DFT results

HgCuF₄ (I4/mcm) by DFT-r2SCAN => magnetic moment per atom 0.00 μB per atom